Calculated properties

Crystal  Space group  System  Theory  Calculated band-gap energy [eV]
orthorhombic ordered Si0.5Ge0.125Sn0.375  Cmm2, no. 35  +3% (001) biaxial strain  TPSS  0.00
trigonal NaInSe2  P-3m1, no. 164  -  PBEsol  1.02